First-principles data

tetragonal cesium indium selenide (CsInSe) (space group P4/nmm, tetragonal) | M08-HX | calculated band gap E_g: 2.83 eV
trigonal Hg₆S₂SeTe₃ (space group P3m1, trigonal) | DFT-r2SCAN | atomic volume: 31.3 Å³/atom
monoclinic Mn₁₃Co₂ intermetallic (space group C2/m, monoclinic), at 5 GPa | MEAM (force field) | atomic volume: 11.8 Å³/atom
monoclinic lithium uranium telluride (Li₂UTe₃) (space group C2/m, monoclinic) | DFT-PBEsol | highest spin moment of any atom: 2.030 Bohr magnetons